crystal; symmetry; theory; result
Li5VOF5; C2/m; r²SCAN+U; volume 8.7 Å³/atom
InBi; P4/nmm; GGA-PBEsol; net moment 0.00 μB/atom